[ωB97M-V/SMD//B3LYP-D4] second transition state (TS2) for breaking the Si-N bond of the Si3N4 model cluster Si(NH2)F2-N(SiH3)2 with H2PO4⁻(aq), 3 further explicit waters, etchant at 1 mol/L, associative path; at this point: 2 H transfers: Si-N Wiberg bond order (bond to the leaving group) = 0.74, intrinsic atomic orbital charge on the central Si = 1.87 e, intrinsic atomic orbital charge on the leaving N = -1.31 e
[PBEsol ΔSCF on HSE06 geometries] SiO2 on Si(110), Si atom (bonded to 3 Si at 2.35 to 2.39 Å and 1 As at 2.45 Å; bonded to the added As; 0.9 Å into the Si from the interface) at a Si dangling bond (backed by two O and one Si) with As in place of the Si (charge 0; 1.5 Å into the amorphous SiO2 from the interface) in a stack (remark: atoms' shifts narrowly missed their lab check; one small model of the interface; the frozen core made Si's shifts 12% too large in test molecules): core-level Si 2p binding-energy shift (relative to the same atom without the defect) = 0.11 eV, initial-state part of the Si 2p shift (relative to the same atom without the defect) = 0.20 eV, final-state (screening) part of the Si 2p shift (relative to the same atom without the defect) = -0.09 eV
[PBE0-D3(BJ)/SMD//B3LYP-D4] the aqueous cleavage of the Sc-N bond of Sc(OH)F(H2O)-NHSc(OH)2(H2O) (a cluster model of ScN) by F⁻, 3 further explicit waters, etchant at 1 mol/L, a path on which the metal first binds the new group (remark: this method missed its lab check; the metal has fewer neighbors than in many solids, so may react far more easily than its film; the metal may hold too few waters; ωB97M-V's barriers on metals are below measured ones; forms with a further bridge, which can be much lower, were left out): Gibbs energy barrier at 25 °C (largest rise from the reactants or any minimum reached first) = 51.2 kJ/mol, log10 of the Eyring rate per bond in s⁻¹ (25 °C, 1 mol/L of etchant) = 3.8
[r²SCAN] amorphous InGaZnO_x (In/Ga/Zn molar ratio 3/1/2), O atom (bonded to 3 In and 1 Zn; 3.58 Å from the defect) at an O vacancy (charge 0; the missing O was bonded to 3 In and 1 Ga; nearest metals In at 1.5 Å, Ga at 1.8 Å, In at 2.3 Å, In at 2.4 Å and Zn at 3.0 Å) (remark: such values missed their lab check; a learned potential made the glass; it may ionize in a larger cell): quadrupole coupling C_Q of ¹⁷O = -3.54 MHz, field-gradient asymmetry η = 0.17
[RPBE on r²SCAN geometries] adsorbate-free buckled-dimer Si(100)-p(2×2) surface, one impact of a neutral 50 eV Ar atom, θi = 0°, b = 1.31 Å from Si at −0.7 Å and 0.90 Å from Si at −1.4 Å relative to the top, T_slab = 0 K, at max force on the projectile (remark: not checked against measurements; one trajectory, not a mean): potential energy (relative to the slab at rest and the projectile far away) = 20.37 eV
[RPBE//r²SCAN+rVV10] hydroxylated m-HfO2(-111) (2.3 terminal OH nm⁻², 2.3 bridging OH nm⁻²), reaction O-H* + HfI4 → O-HfI3* + HI (first ligand exchange), surface supercell of 1.31 nm² (remark: r2SCAN+rVV10 missed its lab check on barriers; a higher saddle may lie on the way; a lower path may exist; other bonds change too; the path ends above the lowest product, and the step's own rise may be far lower): overall barrier (largest rise from any state to a later one, desorption included) = 0.54 eV
[RPBE on rescaled r²SCAN geometries] Os2Al3 (I4/mmm, #139), isolated [100] nanowire with a diameter of 1.06 nm, made, periodic Al12Os8 cell of 20 atoms, current parallel to the wire, at 300 K (remark: not checked against measurements; functionals differ widely on its moments): ballistic conductance = 8.20 G₀, ballistic conductance per cross-sectional area = 0.705 ×10¹⁵ S/m², ratio to the bulk's ballistic conductance per area = 1.31, ratio to the bulk's conductivity (at the same constant relaxation time) = 0.836, share of the ballistic conductance in the majority spin channel = 52 %
[rev-vdW-DF2] the reaction SiH2Cl2* → SiHCl2* + H* on Ni-terminated δ-Ni2Si(100) (axes b < a < c) precovered with 2.9 CH2CHCH2 per nm², 1.05 nm² cell (remark: the layer rearranges into a higher form than its reference, and a lower one may exist): Si-H distance in the transition state (breaking bond) = 1.95 Å, magnitude of the transition state's imaginary frequency (rigid slab) = 177 cm-1, net Bader charge on the adsorbate in the transition state = -0.19 e, zero-point correction to the forward barrier = -0.04 eV